DFT results

Q: What does PBEsol give for the (100) surface of CoIn5 in I4/mcm (6.9 Å film)?
A: The density of states within about 0.4 eV of the Fermi energy is 0.714 states/eV per atom.

Task: estimate the mTASK result for Pb7Se4Te3 in Cm, no. 8.
Answer: calculated maximum bandgap in the neighbourhood of the Fermi energy 1.310 eV and calculated energy separation between the highest filled and lowest empty states 1.310 eV